An O atom (bonded to 1 In and 3 Zn; 2.73 Å from the defect) (the higher in coupling of 2 such) at interstitial H (charge -1; as H on metal; nearest metals Zn at 1.6 Å, Zn at 1.9 Å, Zn at 2.1 Å, Zn at 3.0 Å and Zn at 3.1 Å) in amorphous In-Zn oxide (In:Zn = 1:5) was studied in HSE06 on r2SCAN geometries (remark: such values missed their lab check; a learned potential made the glass; usually not the lowest form at this charge), where its nuclear quadrupole coupling constant C_Q of ¹⁷O equals 3.34 MHz. Within LAK on r2SCAN geometries, an O atom (bonded to 2 In and 1 Zn; 3.55 Å from the defect) at interstitial H (charge -1; as a hydroxyl; nearest metals Zn at 2.6 Å, Zn at 2.6 Å, In at 2.6 Å, In at 2.6 Å and Ga at 2.7 Å) in amorphous In-Ga-Zn oxide (In:Ga:Zn = 5:1:3) (remark: such values missed their lab check; a learned potential made the glass; metals trap two of the electrons, and in HSE06 such forms are almost never as stable as charge +1; includes a lasting rearrangement of the glass) is found to have a nuclear quadrupole coupling constant C_Q of ¹⁷O of 5.12 MHz. Within HSE06 on r2SCAN geometries, an O atom (bonded to 2 Ga and 2 Zn at 1.90 to 2.07 Å) in gallium zinc oxide (amorphous, 5 Ga per 1 Zn) (melt-quench model no. 6, without defects) (remark: such values missed their lab check; a learned potential made the glass) is found to have a nuclear quadrupole coupling constant C_Q of ¹⁷O of 1.52 MHz. An O atom (bonded to 2 In and 1 Ga; 3.66 Å from the defect) at interstitial H (charge +1; as a hydroxyl; nearest metals Ga at 2.3 Å, Ga at 2.5 Å, In at 2.5 Å, Ga at 2.6 Å and Ga at 3.0 Å) in indium gallium oxide (amorphous, 1 In per 5 Ga) was studied in HSE06 on r2SCAN geometries (remark: such values missed their lab check; a learned potential made the glass), where its nuclear quadrupole coupling constant C_Q of ¹⁷O equals 5.22 MHz.